Calculated properties

| Compound | Symmetry | Case | Method | Remark | Result |
|---|---|---|---|---|---|
| α-cristobalite SiO2(101) surface with a single-silanol density of 4.9 nm⁻² | - | reaction O-Fe(C5H5)* + O3 → O-Fe(C5H5O3)* (oxidant's insertion; following O-H* + FeCp2 → O-Fe(C5H5)* + CpH; the grafted Fe is bonded to one O and one OH of the surface), 1.63 nm² cell | r2SCAN+rVV10 | - | Bader charge of the reacting Fe atom at the transition state 1.24 e |
| GaP (space group F-43m) doped with S to 1.5×10²¹ cm⁻³ (6.25% substitution of P) | - | periodic array of neutral dopants, at the undoped r2SCAN lattice, no spin-orbit coupling | HSE06 on r2SCAN geometries | not checked against measurements | energy shift of the top of the valence band on doping, with the cores of the host atoms lined up -0.134 eV; Bloch character retained by the valence band edge 96 %; S character of the VBM 2.5 %; dopant-induced CB edge shift (host-core reference) -0.152 eV; fraction of spectral weight preserved at the conduction band edge 80 %; S share of the CB edge 6.2 % |
| hydroxylated bixbyite In2O3(111), with 3.4 bridging OH per nm² | - | surface In atom (bonded to 5 O; 1.5 Å below the adsorbate-free surface's top heavy atom) beside the adsorbed product of the step O-Sn(NMe2)3* + H2O → O-Sn(NMe2)2(OH)* + HNMe2 (earlier: Sn(NMe2)4 binds at O-H and loses NMe2 as HNMe2), coverage 0.56 per nm² | PBEsol ΔSCF on r2SCAN+rVV10 geometries | its lab check passed, but had no case like this; its calibration, in a metal, may not carry over; the product may have lower forms | binding energy Eb of the indium 3d5/2 level with respect to the vacuum level of the surface without adsorbates (calibrated to one measured line) 448.60 eV |
| low-density amorphous structure of InGaZnO4 at 5.53 grams per cubic centimetre | - | O atom (of a hydroxyl; neighbours Ga at 1.95 Å (which has 4 O), Zn at 1.98 Å (4 O); H at 1.002 Å; 1.0 Å from the defect) at interstitial H (charge +1; as a hydroxyl; nearest metals Ga at 2.3 Å, Zn at 2.3 Å, Zn at 2.7 Å, Ga at 2.8 Å and In at 3.0 Å), 1 eV broadening, energy scale calibrated to ZnO's measured peak | LAK with a full core hole on r2SCAN geometries | not checked against measurements; a learned potential made the glass | O K-edge absorption cross section at the 1st of 2 peaks 1.35 Mb; oxygen K-edge photoabsorption cross section at peak 2 of 2 1.46 Mb |
| the reaction Al(C2H5)3* → Al(C2H5)2* + C2H5* on Al/Co-terminated CoAl(110) precovered with 4.4 Cl per nm² | - | 0.91 nm² cell | harmonic transition-state theory on optB88-vdW//rev-vdW-DF2 | the same calculation in rev-vdW-DF2 missed its lab check on clean surfaces' barriers; the saddle has no imaginary mode on a rigid slab; the layer rearranges into a higher form than its reference, and a lower one may exist; may be too fast, as any rise to the separated fragments isn't counted | common logarithm of the reaction probability per surface collision from the gas phase at 300 °C, layer blocking not included -0.4 |
| interstitial Bi in amorphous Ru50Zr50 | - | relaxed from the largest voids, mean over sites | PBEsol on r2SCAN geometries | not checked against measurements; a learned potential made the glass | solution energy referenced to bulk Bi 0.38 eV; solution energy at the easiest hop's saddle against bulk Bi 1.75 eV |
| amorphous In-Zn oxide (In:Zn = 1:2) | - | O atom (bonded to 2 In and 2 Zn; 4.00 Å from the defect) at interstitial H (charge -1; as H on metal; nearest metals Zn at 1.6 Å, In at 1.9 Å, Zn at 2.1 Å, Zn at 2.6 Å and Zn at 3.2 Å) | LAK on r2SCAN geometries | such values missed their lab check; a learned potential made the glass; usually not the lowest form at this charge | ¹⁷O QCC (C_Q) 1.96 MHz |
| Ca-substituted wurtzite ZnS (4.17% cation-site substitution) | - | stress-free, one quasi-random Zn46Ca2S48 cell, single domain | DFT-HSE06 | not checked against measurements | e33 piezoelectric coefficient 0.25 C/m²; e31 piezoelectric coefficient -0.15 C/m²; e15 piezoelectric coefficient -0.11 C/m²; thin-film piezoelectric stress constant e31,f (clamped) -0.24 C/m² |
| ferroelectric LiNbO3 | R3c | Sr on Li's site | DFT-r2SCAN | - | unpaired-spin count for q = +1 0.0; unpaired-spin count for q = 0 1 |
| N2H4* → NH2NH* + H* on Ru(0001) with 3.1 Me-amd per nm² | - | 1.59 nm² cell, Me-amd: N,N'-dimethylacetamidinate | r2SCAN+rVV10//rev-vdW-DF2 | the same calculation in rev-vdW-DF2 missed its lab check on clean surfaces' barriers | transition-state energy relative to the adsorbed reactant 0.84 eV; ETS − E(separately adsorbed products) 1.75 eV |
| the aqueous oxidation of the Si-Si bond of SiF3-SiF3 (a cluster model of silicon) by peracetic acid | - | 3 further explicit waters, etchant at 1 mol/L, multistep oxidation | LC-ωPBE-D3(BJ)/SMD//B3LYP-D4 | this method missed its lab check | effective activation Gibbs energy at 25 °C (maximum rise above the lowest preceding minimum, reactants and off-path minima included) 36.9 kJ/mol; log10(k_Eyring/s⁻¹) per bond at 25 °C with 1 mol/L etchant 6.3 |
| amorphous In-Ga-Zn oxide (In:Ga:Zn = 3:1:1) | - | O atom (bonded to 2 Ga and 1 Zn; 3.89 Å from the defect) at interstitial H (charge -1; as a hydroxyl; nearest metals Zn at 2.5 Å, Ga at 2.7 Å, In at 2.7 Å, Zn at 2.7 Å and In at 2.9 Å) | DFT-r2SCAN | not checked against measurements; a learned potential made the glass; it may ionize in a larger cell; metals trap two of the electrons, and in HSE06 such forms are almost never as stable as charge +1; without the cell's charged background, about 0.2 eV higher per unit of positive charge; with the core hole its sign may differ | initial-state chemical shift of the O 1s binding energy from its mean in the defect-free film 0.35 eV; initial-state O 1s core-level binding energy shift relative to the same atom in the defect-free structure 0.06 eV |
| the aqueous cleavage of the Si-Si bond of SiH(SiH3)2-SiH3 (a cluster model of silicon) by OH⁻ | - | 1 further explicit water, etchant at 1 mol/L, associative path | ωB97M-V/SMD//B3LYP-D4 | this method missed its lab check; with so few waters the separated reactants lie too high, so the etchant seems too reactive | electronic energy of the post-reactive complex measured from the reactants at infinite separation -109.9 kJ/mol |
| otherwise H-covered Si(001)-2×1 | - | band of the symmetric B-H stretch of BH2 bonded to two Si (one mode per cell) at the reacting site after the step BH3(g) → BH2* + H* (at neighbouring atoms of two dimers in one row (bare Si and bare Si)), 2.4 nm² cell | rev-vdW-DF2 | the product may have lower forms | harmonic frequency ω 2482 cm⁻¹ |
| antipolar orthorhombic (Pbca) ZrO2 with Se on 6.25% of the anion sites | - | stress-free, Zr32O60Se4 cell | DFT-r2SCAN | not checked against measurements | energy difference from the polar Pca2_1 phase, E − E(Pca2_1) 3.2 meV per formula unit |
| hydroxylated m-HfO2(-111) with terminal and bridging OH coverages of 2.3 and 2.3 nm⁻² | - | surface Hf atom (bonded to 6 O, and to N of the adsorbate; 1.5 Å below the adsorbate-free surface's top heavy atom) beside the adsorbed product of the step O-H* + O-Zr(NMe2)3* → (O)2Zr(NMe2)2* + HNMe2 (earlier: Zr(NMe2)4 binds at O-H and loses NMe2 as HNMe2), coverage 0.76 per nm² | r2SCAN on r2SCAN+rVV10 geometries | the product may have lower forms | ground-state Bader charge of Hf 2.63 e; Bader atomic charge q(Hf) in the core-hole final state, hole charge counted 2.75 e |
| amorphous In-Ga-Zn oxide (In:Ga:Zn = 5:1:3) | - | Zn atom (bonded to 4 O; 2.97 Å from the defect) at interstitial H (charge +1; as a hydroxyl; nearest metals Zn at 2.3 Å, Zn at 2.4 Å, Zn at 2.6 Å, In at 2.8 Å and Zn at 3.0 Å) | DFT-r2SCAN | not checked against measurements; a learned potential made the glass; without the cell's charged background, about 0.2 eV higher per unit of positive charge; with the core hole its sign may differ | initial-state chemical shift of the Zn 1s binding energy from its mean in the defect-free film 0.25 eV; initial-state Zn 1s core-level binding energy shift relative to the same atom in the defect-free structure 0.05 eV |
| clean β-Ga2O3(010) surface | - | Cl atom (bonded to Ga of the surface; accepting an H bond from O) of reacted HCl (split into Cl (on Ga) and H (on O)), coverage 0.73 per nm² | r2SCAN ΔSCF on r2SCAN+rVV10 geometries | not checked against measurements; the surface is metastable, as it has a lower form; other products may be lower | ΔBE(Cl 2p3/2) vs. Cl bonded to H in HCl(g) -2.78 eV; initial-state contribution to the Cl 2p3/2 core-level shift relative to Cl bonded to H in gas-phase HCl -0.36 eV; electronic relaxation part of the chlorine 2p3/2 XPS shift, referenced to Cl attached to H in HCl vapour -2.42 eV |
| rutile SnO2 | P42/mnm | Si on Sn's site, net spin 1 μB at charge +1 and 0 μB at charge 0 | DFT-HSE06 | such values missed their lab check | effective mode energy in charge state +1, one-dimensional +1/0 configuration coordinate 28 meV; ΔE_rel at q = 0, initial geometry q = +1 1.32 eV; Huang-Rhys parameter for charge state 0, from the relaxed geometry of charge state +1 37; effective mode energy in charge state 0, one-dimensional +1/0 configuration coordinate 31 meV; emission FWHM at 0 K for electron capture in charge state +1 0.53 eV |
| a-ZrO2-coated a-SiO2 | - | Zr atom (bonded to 6 O at 1.94 to 2.55 Å; 2.8 Å from the defect's centre; 1.8 Å into the amorphous ZrO2 from the interface) at interstitial H (charge +1; 0.9 Å into the amorphous ZrO2 from the interface) in a stack | HSE06 ΔSCF | atoms' shifts narrowly missed their lab check; one small model of the interface; includes a wider rearrangement of the stack | ΔEB(Zr 3d) referenced to the average line position inside the a-ZrO2 layer without the defect 0.27 eV |
| pristine Ir(111) slab | - | band of the antisymmetric deformation of CH3 bonded to N (the higher in wavenumber of 2 such; 2 modes per cell) at the reacting site before the step NMe2* + H* → HNMe2 (earlier: HNMe2 dissociates at a bond to H), 1.0 nm² cell | r2SCAN+rVV10 | such values missed their lab check in r2SCAN+rVV10 | intensity-weighted mean harmonic frequency 1463 cm⁻¹; ω_harm (D in place of H) 1058 cm⁻¹ |
| a-GaZnO (Ga:Zn = 5:1) | - | O atom (of a hydroxyl; neighbours Ga at 1.91 Å (which has 4 O), Ga at 1.94 Å (5 O); H at 0.970 Å; 0.97 Å from the defect) at interstitial H (charge +1; as a hydroxyl; nearest metals Ga at 2.4 Å, Ga at 2.5 Å, Ga at 2.9 Å, Ga at 3.0 Å and Ga at 3.0 Å) | HSE06 ΔSCF on r2SCAN geometries | a learned potential made the glass; without the cell's charged background, about 0.2 eV higher per unit of positive charge | O 1s chemical shift in binding energy, referenced to the average of all O sites in the defect-free film 1.76 eV |
| Si2N2O | Cmc21 | F on O's site next to F on O's site, in its lowest form at each charge | DFT-r2SCAN | the pair may not be bound; its two charges lie on unlike sites or axes; not checked against measurements | transition level (0/2−) above Ev 3.76 eV; d(ET − EV)/dp, 0/-2 level -8 meV/GPa; pressure coefficient of the (0/-2) transition level relative to the conduction band, as depth below the CBM 74 meV/GPa |
| an N vacancy near the interface of HfO2 on GaN(0001) | - | 4.1 Å into the GaN from interface 1, the Ga face, (0001), of GaN against HfO2, at a site bonded to 4 Ga | DFT-HSE06 | one site in one model; a metastable level; this method missed its lab check | Franck–Condon (vertical) charge transition level, +3 → +2, above the GaN valence band edge 1.62 eV; relaxation energy after the vertical transition from charge +3 to +2 1.00 eV; Franck–Condon (vertical) charge transition level, +2 → +3, above the GaN valence band edge -0.26 eV; relaxation energy after the vertical transition from charge +2 to +3 0.89 eV; ΔQ (+3/+2) 4.1 amu^½ Å |